Computed values

| Formula | System | Functional | Remark | Shortest bond length O-Al [Å] | Longest bond length O-Al [Å] | Bond length O-Si (to the adsorbate) [Å] |
|---|---|---|---|---|---|---|
| chlorinated α-Al₂O₃ (0001), terminal Cl at 5.1 nm⁻², bridging OH at 5.1 nm⁻² | surface O atom (bonded to 3 Al, and to Si of the adsorbate; 2.8 Å below the adsorbate-free surface's top heavy atom; one of 2 alike) beside the adsorbed product of the step O-H* + SiH2(NEt2)2 → O-SiH2(NEt2)* + HNEt2, surface concentration Γ = 0.73 nm⁻² | r2SCAN+rVV10 | the product may have lower forms | 1.89 | 2.04 | 1.81 |